Computed values

formula, symmetry, case, theory, remark, defect formation energy [eV]
ordered Ge1.5Si1.5N4, "R-3m, rhombohedral", "neutral Ge_Si center (4-fold site), 28-atom cell, μi = μi(pure element)", r²SCAN, -, 2.1
In3GaSe3S, "P3m1, trigonal", "neutral Va_Se center (site 2 of 3), 32-atom cell, μi = μi(pure element)", DFT-LDA, doubtful: it includes the strain energy of another functional's geometry, 3.1
ordered In0.125Ga0.875As, "P1, triclinic", "neutral Va_Ga center (site 3 of 7), 32-atom cell, μi = μi(pure element)", r²SCAN, doubtful: it includes the strain energy of another functional's geometry, 3.6
Al3BAs4, "R3m, rhombohedral", "neutral Va_As center (site 4 of 4), 32-atom cell, μi = μi(pure element)", GGA-PBEsol, doubtful, 3.4
MgSiO3 (magnesium metasilicate), "R32, rhombohedral", "neutral Va_Mg center, 40-atom cell, μi = μi(pure element)", r²SCAN, doubtful: it includes the strain energy of another functional's geometry, 8.5
ordered Ta0.25Nb0.75Sb, "Pmm2, orthorhombic", "neutral Va_Sb center (site 4 of 4), 32-atom cell, μi = μi(pure element)", MACE-MPA-0 (machine-learned potential), -, 2.8
Nb2CN, "Pmm2, orthorhombic", "neutral Va_Nb center (next to 4 C and 2 N), 32-atom cell, μi = μi(pure element)", r²SCAN, -, 4.4
PtPd2NiSi4, Pm, "neutral Pd-on-Pt antisite (site 2 of 2), 32-atom cell, from the pure elements", PET-OMAD-S (machine-learned potential), -, 0.2